DFT results

- elementary step CH3CH2CH2* + * → CH3CHCH2* + H* on Ru(10-11): rev-vdW-DF2 length of the breaking C-H bond in the transition state 1.51 Å, imaginary frequency of the transition state (magnitude, rigid slab) 861 1/cm, transition-state net Bader charge of the adsorbate -0.26 e, ZPE correction to the forward barrier -0.11 eV
- elementary step CH3C(CH2)N* + * → CH3C(CH)N* + H* on Mo(110): rev-vdW-DF2 length of the breaking C-H bond in the transition state 1.56 Å, imaginary frequency of the transition state (magnitude, rigid slab) 1045 1/cm, transition-state net Bader charge of the adsorbate -1.41 e, ZPE correction to the forward barrier -0.13 eV